DFT results

Calculations on Ca2LaCu (P4mm, no. 99) with DFT-PBEsol (remark: without LO-TO splitting) yield a highest zone-center phonon of 163 cm⁻¹.
Calculations on BaAuIn2Ge (I4mm, no. 107) with DFT (LDA) (remark: without LO-TO splitting) yield a highest zone-center phonon of 196 cm⁻¹.